Calculated properties

1. gaseous CH4, name: methane: G0W0@ωB97X-D3(BJ)//ωB97X-D3(BJ) (remark: not checked against measurements) E_B of occupied level 2 (numbered from the HOMO, degenerate levels grouped) 23.2 eV
2. luzonite Ga₃AlAs₄, Fe replacing Al (Fe_Al), alloy with ordered site occupancies: r²SCAN with HSE06 band edges (remark: less sure for a partly filled d or f shell; this method missed its lab check) E(0/−) - E_VBM 0.81 eV, E_CBM - E(0/−) 0.86 eV
3. amorphous gallium-zinc oxide (5:1 Ga:Zn), O atom (bonded to 3 Ga; 3.58 Å from the defect) at an O vacancy holding one H (charge -1; as H on metal; the missing O was bonded to 3 Ga; nearest metals Ga at 1.6 Å, Ga at 1.7 Å, Ga at 2.2 Å, Ga at 3.2 Å and Ga at 3.3 Å): r2SCAN (remark: such values missed their lab check; a learned potential made the glass; metals trap two of the electrons) C_Q (e²qQ/h) of ¹⁷O -4.65 MHz, EFG asymmetry parameter η 0.62
4. SiO₂(101) (α-cristobalite) terminated by 2.4 OH and 2.4 trimethylsilyloxy groups per nm², band of the rock of CH3 bonded to Si (mixed with the antisymmetric Si-C stretch of CH3 bonded to Si; the 3rd highest in wavenumber of 3 such; one mode per cell) at the reacting site after the step O-H* + HfCl4 → O-HfCl3* + HCl, 1.6 nm² per periodic cell: rev-vdW-DF2 (remark: not checked against measurements; one of several forms of this termination; the product may have lower forms) IR intensity per cell with the field normal to the surface 0.1 km/mol